First-principles data

Ag3 Pt5 (space group Cmmm); GGA-PBEsol; calculated band gap: 0.0 eV
cadmium carbodiimide (space group R-3m); B1WC; calculated band gap: 3.5 eV